Calculated properties

crystal & space group & functional & result \\
\hline
Ag$_2$Zn$_3$F$_8$ & C2/m, no. 12 & r2SCAN & stiffness matrix element C$_{44}$ 14.7 GPa; stiffness matrix element C$_{55}$ 6.1 GPa; stiffness matrix element C$_{66}$ 2.5 GPa; stiffness matrix element C$_{15}$ -3.3 GPa; stiffness matrix element C$_{25}$ -1.7 GPa; stiffness matrix element C$_{35}$ -1.9 GPa \\
PbIn$_2$S$_4$ & Pnma, no. 62 & r2SCAN & stiffness matrix element C$_{11}$ 70.9 GPa; stiffness matrix element C$_{12}$ 37.4 GPa; stiffness matrix element C$_{13}$ 49.7 GPa; stiffness matrix element C$_{22}$ 119 GPa; stiffness matrix element C$_{23}$ 60.5 GPa; stiffness matrix element C$_{33}$ 114 GPa \\
ReTe$_2$ & P$\bar{1}$, no. 2 & r²SCAN+rVV10 & stiffness matrix element C$_{11}$ 175 GPa; stiffness matrix element C$_{12}$ 36.2 GPa; stiffness matrix element C$_{13}$ 15.7 GPa; stiffness matrix element C$_{22}$ 180 GPa; stiffness matrix element C$_{23}$ 9.8 GPa; stiffness matrix element C$_{33}$ 34.6 GPa \\
ScHf3Co4 & Pmmm & r2SCAN & stiffness matrix element C$_{11}$ 260 GPa; stiffness matrix element C$_{12}$ 84.6 GPa; stiffness matrix element C$_{13}$ 84.2 GPa; stiffness matrix element C$_{22}$ 250 GPa; stiffness matrix element C$_{23}$ 91.9 GPa; stiffness matrix element C$_{33}$ 248 GPa \\
SrCuAg & P$\bar{6}$m2, no. 187 & r2SCAN & stiffness matrix element C$_{11}$ 84.4 GPa; stiffness matrix element C$_{12}$ 48.0 GPa; stiffness matrix element C$_{13}$ 31.7 GPa; stiffness matrix element C$_{33}$ 51.0 GPa; stiffness matrix element C$_{44}$ 23.5 GPa \\
Nb$_2$PdTe$_4$ & C2/m, no. 12 & r2SCAN & stiffness matrix element C$_{44}$ 36.1 GPa; stiffness matrix element C$_{55}$ 23.1 GPa; stiffness matrix element C$_{66}$ 18.1 GPa; stiffness matrix element C$_{15}$ -7.4 GPa; stiffness matrix element C$_{25}$ 18.8 GPa; stiffness matrix element C$_{35}$ -1.3 GPa \\
BaSnO3 & P21/c & r2SCAN & stiffness matrix element C$_{11}$ 143 GPa; stiffness matrix element C$_{12}$ 81.7 GPa; stiffness matrix element C$_{13}$ 89.9 GPa; stiffness matrix element C$_{22}$ 194 GPa; stiffness matrix element C$_{23}$ 54.0 GPa; stiffness matrix element C$_{33}$ 169 GPa \\
α-AuSe & C2/m & r²SCAN+rVV10 & stiffness matrix element C$_{46}$ 2.3 GPa \\
SrNiTiS$_3$ & P2$_1$/m, no. 11 & r2SCAN & stiffness matrix element C$_{46}$ 0.3 GPa \\
SnPO3F & P21/c & r²SCAN+rVV10 & stiffness matrix element C$_{11}$ 75.8 GPa; stiffness matrix element C$_{12}$ 16.3 GPa; stiffness matrix element C$_{13}$ 21.9 GPa; stiffness matrix element C$_{22}$ 41.6 GPa; stiffness matrix element C$_{23}$ 12.5 GPa; stiffness matrix element C$_{33}$ 40.4 GPa \\
Ca$_3$CoC$_4$ & C2/m, no. 12 & r2SCAN & stiffness matrix element C$_{11}$ 235 GPa; stiffness matrix element C$_{12}$ 10.1 GPa; stiffness matrix element C$_{13}$ 46.8 GPa; stiffness matrix element C$_{22}$ 134 GPa; stiffness matrix element C$_{23}$ 49.2 GPa; stiffness matrix element C$_{33}$ 113 GPa \\
Sc$_2$Co$_2$Ga$_3$ & C2/m, no. 12 & r2SCAN & stiffness matrix element C$_{46}$ -2.2 GPa \\
Ti$_5$Ta$_2$Nb$_4$ & C2/m, no. 12 & r2SCAN & stiffness matrix element C$_{11}$ 168 GPa; stiffness matrix element C$_{12}$ 111 GPa; stiffness matrix element C$_{13}$ 117 GPa; stiffness matrix element C$_{22}$ 178 GPa; stiffness matrix element C$_{23}$ 110 GPa; stiffness matrix element C$_{33}$ 166 GPa \\
GaPSe$_2$S$_2$ & P222, no. 16 & r²SCAN+rVV10 & stiffness matrix element C$_{44}$ 3.1 GPa; stiffness matrix element C$_{55}$ 9.0 GPa; stiffness matrix element C$_{66}$ 0.0 GPa \\
Sb$_8$Te$_9$ & R$\bar{3}$m, no. 166 & r²SCAN+rVV10 & stiffness matrix element C$_{11}$ 79.0 GPa; stiffness matrix element C$_{12}$ 21.7 GPa; stiffness matrix element C$_{13}$ 21.3 GPa; stiffness matrix element C$_{33}$ 34.1 GPa; stiffness matrix element C$_{44}$ 24.8 GPa; stiffness matrix element C$_{14}$ -13.0 GPa \\
ScTi$_4$Ni$_5$ & P4/mmm, no. 123 & r2SCAN & stiffness matrix element C$_{11}$ 202 GPa; stiffness matrix element C$_{12}$ 140 GPa; stiffness matrix element C$_{13}$ 108 GPa; stiffness matrix element C$_{33}$ 237 GPa; stiffness matrix element C$_{44}$ 49.1 GPa; stiffness matrix element C$_{66}$ 55.1 GPa \\
HfRh$_3$Zn$_2$ & P$\bar{3}$m1, no. 164 & r2SCAN & stiffness matrix element C$_{11}$ 314 GPa; stiffness matrix element C$_{12}$ 146 GPa; stiffness matrix element C$_{13}$ 130 GPa; stiffness matrix element C$_{33}$ 335 GPa; stiffness matrix element C$_{44}$ 67.9 GPa; stiffness matrix element C$_{14}$ -15.1 GPa \\
Bi2ScAlO6 & P21/c & r2SCAN & stiffness matrix element C$_{44}$ 100 GPa; stiffness matrix element C$_{55}$ 88.8 GPa; stiffness matrix element C$_{66}$ 80.1 GPa; stiffness matrix element C$_{15}$ -6.6 GPa; stiffness matrix element C$_{25}$ -4.3 GPa; stiffness matrix element C$_{35}$ 10.9 GPa \\
stillwellite-type PrGeBO$_5$ & P3$_1$, no. 144 & r2SCAN & stiffness matrix element C$_{15}$ 0.1 GPa \\
RuBiSb & P2$_1$/c, no. 14 & r2SCAN & stiffness matrix element C$_{11}$ 184 GPa; stiffness matrix element C$_{12}$ 34.7 GPa; stiffness matrix element C$_{13}$ 72.2 GPa; stiffness matrix element C$_{22}$ 259 GPa; stiffness matrix element C$_{23}$ 80.9 GPa; stiffness matrix element C$_{33}$ 218 GPa \\
Ca(BF$_4$)$_2$ & C2/c, no. 15 & r2SCAN & stiffness matrix element C$_{46}$ 0.6 GPa \\
CaTa$_2$O$_6$ & P4$_2$/mnm, no. 136 & r2SCAN & stiffness matrix element C$_{11}$ 248 GPa; stiffness matrix element C$_{12}$ 169 GPa; stiffness matrix element C$_{13}$ 119 GPa; stiffness matrix element C$_{33}$ 413 GPa; stiffness matrix element C$_{44}$ 57.3 GPa; stiffness matrix element C$_{66}$ 197 GPa \\
Zn$_4$Ga$_4$Al$_3$ & P$\bar{1}$, no. 2 & r2SCAN & stiffness matrix element C$_{11}$ 110 GPa; stiffness matrix element C$_{12}$ 41.3 GPa; stiffness matrix element C$_{13}$ 53.4 GPa; stiffness matrix element C$_{22}$ 101 GPa; stiffness matrix element C$_{23}$ 70.3 GPa; stiffness matrix element C$_{33}$ 123 GPa \\
C$_2$H$_5$N$_4$O$_3$PZn & P2$_1$/c, no. 14 & r²SCAN+rVV10 & stiffness matrix element C$_{11}$ 48.1 GPa; stiffness matrix element C$_{12}$ 18.0 GPa; stiffness matrix element C$_{13}$ 21.3 GPa; stiffness matrix element C$_{22}$ 22.0 GPa; stiffness matrix element C$_{23}$ 12.6 GPa; stiffness matrix element C$_{33}$ 44.8 GPa \\
Y$_2$MgPt$_2$ & Immm, no. 71 & r2SCAN & stiffness matrix element C$_{44}$ 25.7 GPa; stiffness matrix element C$_{55}$ 29.4 GPa; stiffness matrix element C$_{66}$ 41.5 GPa \\
CaY$_5$Rh$_6$ & Immm, no. 71 & r2SCAN & stiffness matrix element C$_{44}$ 38.0 GPa; stiffness matrix element C$_{55}$ 40.8 GPa; stiffness matrix element C$_{66}$ 37.4 GPa \\
Ca5GeSe6 & C2/m & r²SCAN+rVV10 & stiffness matrix element C$_{46}$ 13.1 GPa \\
Ba$_2$V$_2$O$_7$ & P$\bar{1}$, no. 2 & r2SCAN & stiffness matrix element C$_{24}$ -0.7 GPa; stiffness matrix element C$_{25}$ 4.6 GPa; stiffness matrix element C$_{26}$ -2.4 GPa; stiffness matrix element C$_{34}$ 4.8 GPa; stiffness matrix element C$_{35}$ 3.9 GPa; stiffness matrix element C$_{36}$ -7.0 GPa \\
Pd$_3$AuAl$_4$ & R3, no. 146 & r2SCAN & stiffness matrix element C$_{11}$ 253 GPa; stiffness matrix element C$_{12}$ 115 GPa; stiffness matrix element C$_{13}$ 115 GPa; stiffness matrix element C$_{33}$ 259 GPa; stiffness matrix element C$_{44}$ 74.1 GPa; stiffness matrix element C$_{14}$ 7.2 GPa \\
Ti$_4$SiC$_2$As & P$\bar{6}$m2, no. 187 & r2SCAN & stiffness matrix element C$_{11}$ 291 GPa; stiffness matrix element C$_{12}$ 97.6 GPa; stiffness matrix element C$_{13}$ 118 GPa; stiffness matrix element C$_{33}$ 333 GPa; stiffness matrix element C$_{44}$ 151 GPa \\
Ba2Mg3Pt2 & C2/m & r2SCAN & stiffness matrix element C$_{46}$ 1.7 GPa \\
Bi2Cu5B4O14 & P-1 & r2SCAN & stiffness matrix element C$_{44}$ 66.0 GPa; stiffness matrix element C$_{55}$ 24.5 GPa; stiffness matrix element C$_{66}$ 29.1 GPa; stiffness matrix element C$_{14}$ 1.1 GPa; stiffness matrix element C$_{15}$ -5.8 GPa; stiffness matrix element C$_{16}$ -6.8 GPa \\